Calculated properties

Compound & Symmetry & Case & Method & Remark & Result \\
\hline
B₈As₃P₅ & Cm, No. 8 & - & PBEsol+D3 & - & calculated energy band gap 0.74 eV \\
NiPd3Au2Zn2 & Fmmm & - & SevenNet-l3i5 (machine-learned potential) & doubtful: the cell and its end members may not have kept one structure & mixing energy relative to Ni₂AuZn and Pd₂AuZn in the P4/mmm structure 9.435 meV per atom \\
GdBaO₃ & R3̄c, No. 167 & neutral V_Gd defect, supercell of 30 atoms & HISS & - & total magnetization of the cell 26 μ_B; maximum site-projected spin moment 6.815 μ_B \\
Ti2CoPd & P4/mmm & (110) surface, 4.0 Å film & r2SCAN+rVV10 & doubtful & work function φ 4.12 eV \\
In₉Au₁₆Pd₂ & Cm, No. 8 & dopants on mutually distant sites & BEEF-vdW & doubtful: it includes the strain energy of another functional's geometry & pair association energy (negative favors association) -0.055 eV \\
ZnBeTe₂(010) & Pmc2₁, No. 26 & film thickness 7.1 Å & r2SCAN+rVV10 & - & valence band maximum below the vacuum level 5.44 eV \\
Bi₂ScLi₃ & C2/m, No. 12 & - & DFT (PBEsol) & - & a-axis length 7.867 Å; unit-cell edge length b 4.546 Å; unit cell dimension c 6.861 Å; ρ_calc 6.548 g/cm^3; average distance from each atom to its closest neighbor 2.800 Å; mean bond length at the Li site for 7-fold coordination 2.837 Å \\
AgYCaS₃(100) & P2₁/m, No. 11 & film thickness 14.6 Å & DFT-LDA & - & calculated energy band gap 0.86 eV \\
Pd₂Pt₃ & - & slab cut parallel to the (110) plane, ~8 Å slab cut parallel to {100} of the cubic parent structure, with Ni occupying the outermost Pd sites & HSE06 hybrid DFT & doubtful & work function φ 5.11 eV \\
Mg2MnSe3 & Imm2 & (100) surface, 8.4 Å film & DFT-LDA & not the ground state & electron affinity 4.42 eV \\
AuCsTe₂Se(100) & C2/c, No. 15 & film thickness 9.7 Å & HSE06 hybrid DFT & - & electron affinity 3.83 eV \\
Cd₂MgIr₄Si & Amm2, No. 38 & - & r2SCAN+SOC & - & density of states within about 0.4 eV of the Fermi energy 0.414 states/eV per atom \\
Zn₅NiSc₆(010) & Cmmm, No. 65 & film thickness 13.9 Å & DFT-LDA & - & density of states within about 0.2 eV of the Fermi energy 0.830 states/eV per atom \\
AlAgSSe & I2₁2₁2₁, No. 24 & P_Se defect, site fraction 1/8 & r2SCAN+rVV10 & - & total magnetization of the cell 1 μ_B; maximum site-projected spin moment 0.288 μ_B \\
V₅O₁₂ & P1, No. 1 & - & r2SCAN meta-GGA & - & calculated largest spacing between adjacent energy levels near the Fermi level 1.524 eV; calculated HOMO-LUMO gap 0.560 eV \\
UIr3B2 & P6/mmm & Rh substituting for Ir, 1 in 18 & DFT (PBEsol) & - & a-axis length 5.396 Å; unit cell dimension c 3.132 Å; ⟨d⟩ from the doped site to its 4 NNs 2.195 Å; volume change per atom -0.148 % \\
CoTi₄(100) & I4/m, No. 87 & film thickness 14.0 Å & r2SCAN meta-GGA & - & density of states within about 0.2 eV of the Fermi energy 1.182 states/eV per atom \\
NiCoFe₂Ge₈ & Immm, No. 71 & - & PET-OMat-S (machine-learned potential) & - & incompressibility 106 GPa \\
TiSi₂C₃(112̄0) & P3m1, No. 156 & film thickness 6.3 Å & r2SCAN+rVV10 & - & surface formation energy 2.58 J/m² \\
Sn₄Hf₅ & P6₃/mcm, No. 193 & Ga_Sn defect (8-fold site), site fraction 1/16 & r2SCAN meta-GGA & - & a-axis length 8.694 Å; unit cell dimension c 5.869 Å; ⟨d⟩ from the doped site to its 8 NNs 2.790 Å; volume change per atom -1.070 % \\
YI₃ & R3̄, No. 148 & two-dimensional crystal, 2 layers thick & r2SCAN+rVV10 & - & electron affinity 3.44 eV \\
MnSe₂O₅(001) & C2/c, No. 15 & film thickness 5.1 Å & HSE06 hybrid DFT & - & maximum site-projected spin moment 4.411 μ_B \\
FeAl6Ge2 & P-62m & (10-10) surface, 17.5 Å film & HSE12 & doubtful: it includes the strain energy of another functional's geometry & surface formation energy 0.70 J/m² \\
Pd6InSb & P-6m2 & Pb substituting for In, 1 in 6 & HSE06 hybrid DFT & - & density of states within about 0.4 eV of the Fermi energy 0.301 states/eV per atom \\
ZnCr₄V₅(110) & P4/mmm, No. 123 & film thickness 6.2 Å & HISS & - & work function φ 4.93 eV \\
Al₂Ga₄N₃As₂P & R3, No. 146 & - & r2SCAN meta-GGA & - & density of states within about 0.4 eV of the Fermi energy 0.084 states/eV per atom; mixing energy relative to Ga₄Al₂N₃P₃ and Ga₄Al₂N₃As₃ in the R3 structure 1.692 meV per atom \\
hexagonal WSi2 & P6222 & Mg substituting for W, 1 in 9 & SevenNet-l3i5+D3(BJ) (machine-learned potential) & - & substitution energy E_sub 1.91 eV \\
PdCo(0001) & R3̄m, No. 166 & film thickness 8.4 Å & HSE06 hybrid DFT & doubtful: it includes the strain energy of another functional's geometry & surface formation energy 0.65 J/m² \\
PtSrBa & F4̄3m, No. 216 & - & HSE06 hybrid DFT & - & calculated HOMO-LUMO gap 0.000 eV \\
stannite CuZn2InS4 & I-42m & (100) surface, 10.8 Å film & HSE06 hybrid DFT & doubtful: it includes the strain energy of another functional's geometry & surface formation energy 0.98 J/m² \\
InPd₂Gd₂ & P4/mbm, No. 127 & - & DFT (PBEsol) & - & density of states within about 0.2 eV of the Fermi energy 0.694 states/eV per atom; degree of spin polarisation around EF -4.59 %; maximum site-projected spin moment 6.978 μ_B \\
TaZr₂Se₆ & C2/m, No. 12 & - & r2SCAN+D3(BJ) & - & density of states within about 0.2 eV of the Fermi energy 0.326 states/eV per atom \\